First-principles data

| compound | case | method | remark | enthalpy relative to the separated reactants at 298 K [kJ/mol] |
|---|---|---|---|---|
| the reactant complex of the gas-phase protolysis Rh(hfac)(CO)2 + HN(CH3)2 → Rh(N(CH3)2)(CO)2 + Hhfac | singlet; Hhfac: hexafluoroacetylacetone (enol), hfac: hexafluoroacetylacetonate | PW6B95-D3(BJ)//ωB97X-D3(BJ) | not checked against measurements | -37.0 |
| SiF(OCH3)3···HF precursor complex on the gas-phase protolysis pathway to SiF2(OCH3)2 + CH3OH | singlet state | PW6B95-D3(BJ)//ωB97X-D3(BJ) | not checked against measurements | -31.8 |
| pre-reactive complex for gas-phase ligand exchange between WOF4 and SiH2I2 to form WOF3I and SiH2FI | singlet state | PBE0-D3(BJ)//ωB97X-D3(BJ) | not checked against measurements | -23.4 |
| prereaction complex for Al(CH3)3(g) + HOSiH2OSiH2OH(g) → Al(OSiH2OSiH2OH)(CH3)2(g) + CH4(g) | singlet; path: direct proton transfer from the second OH; second reactant: a molecular model of a pair of neighbouring silanols; surface modeled: silica | r²SCAN-D4//ωB97X-D3(BJ) | not checked against measurements | -80.1 |
| the product complex of the gas-phase ligand exchange Al(CH3CH(CH3)O)(CH3)2 + In(CH3)3 → Al(CH3)3 + In(CH3CH(CH3)O)(CH3)2 | singlet | r²SCAN-D4//ωB97X-D3(BJ) | not checked against measurements | -109.8 |
| MoF5···CH3OH precursor complex on the gas-phase protolysis pathway to Mo(CH3O)F4 + HF | doublet state | PW6B95-D3(BJ)//ωB97X-D3(BJ) | not checked against measurements | -96.2 |
| the reactant complex of the gas-phase ligand exchange TaH3(CH3O)2 + BH3 → TaH4(CH3O) + BH2OCH3 | singlet | PBE0-D3(BJ)//ωB97X-D3(BJ) | not checked against measurements | -184.7 |
| initial complex formed between RhCl3 and N2H4 in the gas phase before the oxidative-addition step that yields Rh(NH2)2Cl3 | singlet state | r²SCAN-D4//ωB97X-D3(BJ) | not checked against measurements; a ground state's spin is unsure | -189.4 |
| intermediate minimum on the potential energy surface for the gas-phase ligand exchange RuF5 + SiH2I2 → RuF4I + SiH2FI | quartet, with both the old and the new bonds | PW6B95-D3(BJ)//ωB97X-D3(BJ) | not checked against measurements | -99.0 |
| product complex of the gas-phase protonolysis ReF6 + (CH3)2NNH2 → Re(CH3N(CH3)NH)F5 + HF | doublet state | ωB97M-V//ωB97X-D3(BJ) | not checked against measurements; strong spin-orbit coupling is left out | -138.4 |
| reactant complex of the gas-phase insertion MoH2(EtCp)2 + SiF2 → MoH(SiHF2)(EtCp)2 | singlet state | PW6B95-D3(BJ)//ωB97X-D3(BJ) | not checked against measurements | -63.7 |
| the reactant complex of the gas-phase abstraction ScCp2Cl + SiCl3 → ScCp2 + SiCl4 | doublet | ωB97M-V//ωB97X-D3(BJ) | not checked against measurements | -62.1 |
| intermediate of the gas-phase ligand exchange VOCl3 + Al(N(CH3)2)3 → VO(N(CH3)2)Cl2 + Al(N(CH3)2)2Cl | S = 0, new bonds formed and old bonds not yet broken | PBE0-D3(BJ)//ωB97X-D3(BJ) | not checked against measurements | -129.8 |
| exit-channel complex of the gas-phase RhH(CO)4 + O → Rh(CO)4 + OH abstraction | spin multiplicity 3 | r²SCAN-D4//ωB97X-D3(BJ) | not checked against measurements | -237.5 |
| pre-reactive complex for gas-phase ligand exchange between CuI and SiCl4 to form CuCl and SiCl3I | singlet state | r²SCAN-D4//ωB97X-D3(BJ) | not checked against measurements | -83.9 |
| intermediate of the gas-phase oxidative addition Cu(hfac) + SiH2Cl2 → Cu(SiH2Cl)(hfac)Cl | singlet, with both the old and the new bonds; hfac: hexafluoroacetylacetonate | ωB97M-V//ωB97X-D3(BJ) | not checked against measurements | -67.6 |